r2SCAN gives Ge, doped with 10^20.22 cm⁻³ Ga, grown at 800 °C (remark: an upper limit) a log10 of the compensating charge concentration in cm⁻³ of 12.